Simulation summary

Compound & Space group & Functional & Result \\
\hline
LaMg$_{9}$Ga$_{3}$ & C2/m, No. 12 & r2SCAN & Ga 4p electron count per atom (filled states) 3.3; centre of gravity of the occupied Ga 4p states with respect to the Fermi energy -2.80 eV \\
Ge$_{2}$ON$_{2}$ & Cmc2$_{1}$, No. 36 & r2SCAN & inverse volume compressibility 84.8 GPa \\